PET-MAD-S 1.6 (machine-learned potential) gives ordered W<sub>0.5</sub>Mo<sub>0.5</sub>Si<sub>2</sub> (C2/m, No. 12) a Hill-averaged shear modulus G<sub>H</sub> of 176.1 GPa and an E<sub>VRH</sub> of 406.6 GPa.

SevenNet-0 (machine-learned potential) gives Ni<sub>2</sub>InSb (Pmn2<sub>1</sub>, No. 31) a Hill-averaged shear modulus G<sub>H</sub> of 17.45 GPa, an E<sub>VRH</sub> of 49.67 GPa, an isotropic Poisson ratio (VRH) of 0.423, a longitudinal wave velocity of the polycrystalline aggregate of 3.834 km s⁻¹, a transverse acoustic velocity v<sub>T</sub> in polycrystalline form of 1.403 km s⁻¹ and a θ<sub>D</sub> from the mean sound velocity of 186.0 K.

optB88-vdW gives GaBP2 (P-4m2) a Hill-averaged shear modulus G<sub>H</sub> of 82.32 GPa, an E<sub>VRH</sub> of 197.2 GPa, an isotropic Poisson ratio (VRH) of 0.197, a longitudinal wave velocity of the polycrystalline aggregate of 7.700 km s⁻¹, a transverse acoustic velocity v<sub>T</sub> in polycrystalline form of 4.728 km s⁻¹ and a θ<sub>D</sub> from the mean sound velocity of 615.8 K.

In the lab, CdTe (F-43m) shows a shear modulus of 14.2 GPa, a Young's modulus of 36.5 GPa (polycrystal, 298 K, hot-pressed Irtran), a C11 of 53.5 GPa (300 K), a C12 of 36.5 GPa (cubic, single crystal, 300 K, ultrasonic or resonance frequency), a C44 of 20.4 GPa (cubic) and a Poisson's ratio of 0.41 (zincblende). DFT-PBE predicts that zinc-blende CdTe (F-43m) has a Hill-averaged shear modulus G<sub>H</sub> of 13.80 GPa, an E<sub>VRH</sub> of 36.69 GPa, a C11 of 47.16 GPa, a C12 of 30.23 GPa, a C44 of 19.14 GPa and an isotropic Poisson ratio (VRH) of 0.330.

MACE-MPA-0+D3(BJ) (machine-learned potential) predicts that ordered NaSbTe<sub>1.5</sub>Se<sub>0.5</sub> (Pm, No. 6) has a Hill-averaged shear modulus G<sub>H</sub> of 18.09 GPa, an E<sub>VRH</sub> of 46.11 GPa, a maximum zone-centre vibrational frequency of the computational cell of 186.2 cm-1, a formation energy referenced to the R-3m phases of NaSbTe<sub>2</sub> and NaSbSe<sub>2</sub> of 5.299 meV per atom, an isotropic Poisson ratio (VRH) of 0.275 and a longitudinal wave velocity of the polycrystalline aggregate of 3.283 km s⁻¹.

MACE-MPA-0 (machine-learned potential) predicts that Si<sub>6</sub>C<sub>3</sub>SnGe<sub>2</sub> (Cm, No. 8) has a Hill-averaged shear modulus G<sub>H</sub> of 40.89 GPa, an E<sub>VRH</sub> of 109.2 GPa, a maximum zone-centre vibrational frequency of the computational cell of 638.8 cm-1, a formation energy referenced to the R3m phases of Si<sub>2</sub>CSn and Si<sub>2</sub>CGe of -2.249 meV per atom, an isotropic Poisson ratio (VRH) of 0.335 and a calculated Vickers hardness (empirical relation) of 6.174 GPa.

PET-OMAD-S+D3(BJ) (machine-learned potential) predicts that W2MoSi6 (C222) has a Hill-averaged shear modulus G<sub>H</sub> of 149.4 GPa, an E<sub>VRH</sub> of 367.7 GPa, an isotropic Poisson ratio (VRH) of 0.231, a longitudinal wave velocity of the polycrystalline aggregate of 6.863 km s⁻¹, a transverse acoustic velocity v<sub>T</sub> in polycrystalline form of 4.061 km s⁻¹ and a θ<sub>D</sub> from the mean sound velocity of 571.4 K.

PET-OMat-S (machine-learned potential) gives Li<sub>4</sub>CuFeCl<sub>8</sub> (C2/m, No. 12) a Hill-averaged shear modulus G<sub>H</sub> of 18.87 GPa and an E<sub>VRH</sub> of 47.05 GPa.

DFT-PBEsol gives Ga<sub>4</sub>Al<sub>3</sub>PAs<sub>6</sub> (R3m, No. 160) a Hill-averaged shear modulus G<sub>H</sub> of 42.45 GPa, an E<sub>VRH</sub> of 106.5 GPa, a C11 of 136.6 GPa and a C12 of 44.10 GPa.

PET-OMat-S (machine-learned potential) gives Co<sub>3</sub>Pt<sub>2</sub>Ni<sub>2</sub> (I4/mmm, No. 139) a Hill-averaged shear modulus G<sub>H</sub> of 94.63 GPa, an E<sub>VRH</sub> of 245.3 GPa, a C11 of 355.0 GPa, a C12 of 105.6 GPa, a C13 of 160.8 GPa and a C33 of 249.7 GPa.

PET-OMat-S (machine-learned potential) gives ordered Cs<sub>0.5</sub>Li<sub>0.5</sub>AuS (C2/m, No. 12) a Hill-averaged shear modulus G<sub>H</sub> of 4.79 GPa, an E<sub>VRH</sub> of 12.33 GPa, a maximum zone-centre vibrational frequency of the computational cell of 497.8 cm-1, an isotropic Poisson ratio (VRH) of 0.287, a longitudinal wave velocity of the polycrystalline aggregate of 1.779 km s⁻¹ and a transverse acoustic velocity v<sub>T</sub> in polycrystalline form of 0.972 km s⁻¹.

PET-OMat-S+D3(BJ) (machine-learned potential) predicts that ordered MgSn<sub>0.5</sub>Ge<sub>0.5</sub>N<sub>2</sub> (Pc, No. 7) has a Hill-averaged shear modulus G<sub>H</sub> of 68.55 GPa, an E<sub>VRH</sub> of 176.0 GPa, a maximum zone-centre vibrational frequency of the computational cell of 692.0 cm-1, an isotropic Poisson ratio (VRH) of 0.283, a longitudinal wave velocity of the polycrystalline aggregate of 6.902 km s⁻¹ and a transverse acoustic velocity v<sub>T</sub> in polycrystalline form of 3.794 km s⁻¹.